{"formula": "La1 Mg2 O6 Ta1", "sg": "R-3, No. 148", "case": "under 10 GPa pressure", "xc": "PBEsol", "theoretical band gap [eV]": 4.33}
{"formula": "Ba1 Ga6 Pd1", "sg": "P4/mmm, No. 123", "case": "biaxially strained by +2% in the (001) plane", "xc": "PBEsol", "density of states within about 0.2 eV of the Fermi level [states/eV per atom]": 0.370, "energy relative to the unstrained cell [meV/atom]": 5.193, "mean in-plane stress, positive in tension [GPa]": 2.166}
{"formula": "C4H6Cl10Si4", "sg": "P-1, No. 2", "xc": "PET-OMAD-S+D3(BJ) (machine-learned potential)", "lowest optical phonon at the zone centre (negative if imaginary) [cm⁻¹]": 50.49}
{"formula": "C4 Ti5 Zr1", "sg": "P3m1, No. 156", "xc": "r2SCAN", "energy of formation [eV/atom]": -0.84}
{"formula": "C6H4F8N2O6", "sg": "P-1, No. 2", "case": "biaxially strained by +1.6% in the (100) plane", "xc": "HSE06+D3", "longest distance from O to its first shell of neighbours [Å]": 1.424, "strain normal to the (100) plane [%]": -0.514}
{"formula": "Ge1 Li2 Ra1 Se4", "sg": "I-42m, No. 121", "case": "-1.6% strain applied along the [100] axis", "xc": "HSE06", "lattice constant c [Å]": 8.705, "density [g/cm³]": 4.899, "mean distance to the nearest neighbour [Å]": 2.549, "shortest distance from Ra to its first shell of neighbours [Å]": 3.350, "longest distance from Ra to its first shell of neighbours [Å]": 3.517, "mean transverse strain [%]": 0.573}
{"formula": "Cr3Si", "sg": "Fm-3m", "xc": "MACE-MPA-0 (machine-learned potential)", "remark": "without LO-TO splitting", "top optical phonon [cm-1]": 301}
{"formula": "CrCo2Ir2ZnGa2", "sg": "P4mm", "xc": "BEEF-vdW", "volume [Å³/atom]": 13.1}
{"formula": "B2 Ba1 Na2 O6 Sr1", "sg": "C2/m, No. 12", "case": "C2/m chemical order, 40% hetero-pairs", "xc": "SevenNet-l3i5 (machine-learned potential)", "energy of formation [eV/atom]": -2.53}
{"formula": "C6 Si3 Ti2 V1", "sg": "P3m1, No. 156", "case": "+1% strain applied along the [11-20] axis", "xc": "optB88-vdW", "density of states within about 0.4 eV of the Fermi level [states/eV per atom]": 0.312}
{"formula": "In1 Pd2 Sr1", "sg": "Pmma, No. 51", "case": "(001) plane strained biaxially by +2%, remaining dimensions unchanged", "xc": "PET-MAD-S 1.6 (machine-learned potential)", "energy relative to the unstrained cell [meV/atom]": 7.468, "mean in-plane stress, positive in tension [GPa]": 2.484}
{"formula": "Ta6Te3S", "sg": "Amm2", "case": "at 4 GPa", "xc": "r²SCAN+D3(BJ)", "longest distance from Ta to its first shell of neighbours [Å]": 3.391, "change in volume [%]": -5.583}
{"formula": "O2 S1 Yb2", "sg": "P-3m1, No. 164", "case": "under 3 GPa pressure", "xc": "HSE06", "elastic Debye temperature [K]": 406.1}
{"formula": "Co1 La1 P1 Si1", "sg": "P4/nmm, No. 129", "xc": "PBEsol", "energy of formation [eV/atom]": -0.97}
{"formula": "Pb4Sn2Se5Te", "sg": "P3m1", "case": "+2.4% shear strain between [1-100] and [11-20]", "xc": "PBEsol", "mean distance to the nearest neighbour [Å]": 3.005, "shortest distance from Sn to its first shell of neighbours [Å]": 2.957, "longest distance from Sn to its first shell of neighbours [Å]": 3.052}
{"formula": "O6 Ru1 Ti2", "sg": "P312, No. 149", "xc": "r2SCAN", "net moment [μB/atom]": 0.22}
{"formula": "Ba1 O6 Sr1 Ta1 Zr1", "sg": "P4/nmm, No. 129", "xc": "r²SCAN-L", "theoretical band gap [eV]": 0.00}
{"formula": "RuCo", "sg": "Pmma", "case": "on the lattice of RuIr", "xc": "BEEF-vdW", "density of states within about 0.2 eV of the Fermi level [states/eV per atom]": 1.482, "mean Fermi velocity [10⁵ m/s]": 2.535, "spin polarisation near the Fermi level [%]": -4.71, "largest spin moment on one atom [μB]": 1.550}
{"formula": "Co2AlSi2", "sg": "P-3m1", "case": "-3% biaxial strain in the (0001) plane, other dimensions held", "xc": "WC", "theoretical band gap [eV]": 0.00}
{"formula": "B4 Mg1", "sg": "Pnma, No. 62", "case": "biaxially strained by +3.6% in the (001) plane", "xc": "r²SCANh", "theoretical band gap [eV]": 0.63}
{"formula": "OF2", "sg": "Pnma", "case": "at 8 GPa", "xc": "HSE06+D3(BJ)", "theoretical band gap [eV]": 4.88}
{"formula": "Au1 Cl3", "sg": "P21/c, No. 14", "case": "biaxially strained by +0.75% in the (001) plane", "xc": "HSE06+D3(BJ)", "theoretical band gap [eV]": 2.37}
{"formula": "Ba2Na4Sn2SeS5Te2", "sg": "Cm", "xc": "PBEsol", "density [g/cm³]": 4.209, "mean distance to the nearest neighbour [Å]": 2.657, "lattice constant a [Å]": 11.00, "lattice constant b [Å]": 9.665, "lattice constant c [Å]": 8.150, "β of the conventional cell [°]": 90.45}
{"formula": "Ge5 S6 Sn1", "sg": "P2/m, No. 10", "xc": "r2SCAN", "lattice constant a [Å]": 6.707, "lattice constant b [Å]": 3.861, "lattice constant c [Å]": 9.465, "density [g/cm³]": 4.568, "mean distance to the nearest neighbour [Å]": 2.671, "β of the conventional cell [°]": 90.10}